Simulation summary

clean mixed-dimer InP(001)-(2×4) surface, reaction In(CH3)3(g) → In(CH3)2* + CH3* (dissociative adsorption; In(CH3)2 goes to the P atom and CH3 to the In atom) at the two atoms of one dimer (bare In and bare P), cell cross-section 2.77 nm² parallel to the surface / HSE06-D3(BJ)//r²SCAN+rVV10 (remark: r2SCAN+rVV10 missed its lab check on barriers) / activation barrier (from the adsorbed state) 0.31 eV / transition-state energy (relative to the separated reactants) -0.77 eV / reverse barrier 0.73 eV
hydroxylated anatase TiO$_2$(001) with 4.7 × 10¹⁴ terminal OH cm⁻² and 6.2 × 10¹⁴ adsorbed HCl cm⁻², simulation cell with a 1.28 nm² cross-section parallel to the surface / r²SCAN+rVV10 (remark: from a provisional projection) / mean ICOHP of the intact back bonds to Ti before the modification (surface O bonded to 1 H of the added atoms) -6.20 eV / mean ICOHP of the intact back bonds to Ti after the modification (surface O bonded to 1 H of the added atoms) -3.69 eV
bare W(110), Hf(NO3)4 adsorbed on a full inhibitor layer of acetylacetone (enol) (bound by Hacac → C5H7O2* + ½ H2; 2.7 per nm²), 1.48 nm² cell / r²SCAN+rVV10 / shortest distance from the molecule's O to an inhibitor's H 2.37 Å / height of the precursor's Hf above the undisturbed layer's top heavy atom 3.2 Å / net Bader charge of the adsorbed molecule -0.40 e
aqueous cleavage of the Sn-O bond of Sn(OH)3-OIn(OH)2(H2O) (a cluster model of an oxide of In, Ga, Zn or Sn, such as IGZO or ITO) by H3PO4, plus 3 explicit H2O, etchant conc. 1 M, route beginning with attachment of the incoming group to the metal / ωB97M-V/SMD//B3LYP-D4 (remark: this method missed its lab check; includes the metal's uptake of water; the metal may hold too few waters; forms with a further bridge, which can be much lower, were left out) / electronic energy of the product complex relative to the separated reactants -183.9 kJ/mol
stepped silicon (001)-(2×1) surface, rebonded SB edge structure, all other surface sites capped by H, reaction Si3H8(g) → Si2H5* + SiH3* (dissociative adsorption) at two neighbouring rebonded atoms at a step's foot (bare Si and bare Si), cell cross-section 4.73 nm² parallel to the surface / transition-state theory on r²SCAN+rVV10 (remark: this method missed its lab check on barriers; a barrierless path may exist) / log10 of the rate of crossing the barrier in s⁻¹ (from the gas at 1 Torr, per free site, 400 °C) 2.7 / log10 of the rate of crossing the barrier in s⁻¹ (from the gas at 1 Torr, per free site, 600 °C) 2.3 / log10 of the rate of crossing the barrier in s⁻¹ (from the gas at 1 Torr, per free site, 800 °C) 2.2 / log10 of the rate of crossing the barrier in s⁻¹ (from the gas at 1 Torr, per free site, 1000 °C) 2.1 / log10 of the rate constant of crossing the barrier in s⁻¹ (from the adsorbed state, 400 °C) 10.4 / log10 of the rate constant of crossing the barrier in s⁻¹ (from the adsorbed state, 600 °C) 10.8
gas-phase dissociative attachment (e + FSO$_3$H → OH⁻ + SO$_2$F), parent molecule: fluorosulfonic acid / CCSD(T)//ωB97X-D3(BJ) (remark: not checked against measurements) / thermochemical threshold energy at 0 K 2.16 eV
gas-phase reaction CuCp(py) → CuCp + pyridine, py: pyridine / a collision-limit estimate on PBE0-D3(BJ) (remark: not checked against measurements) / log10 of an upper bound on the high-pressure rate constant in s⁻¹ (200 °C) -0.9 / log10 of an upper bound on the high-pressure rate constant in s⁻¹ (300 °C) 2.2 / log10 of an upper bound on the high-pressure rate constant in s⁻¹ (400 °C) 4.4
the gas-phase dissociative electron attachment e⁻ + Si(SiH3)F2 → SiF2⁻ + SiH3 / B2GP-PLYP-D3(BJ)//ωB97X-D3(BJ) (remark: not checked against measurements) / thermochemical threshold energy at 0 K 0.96 eV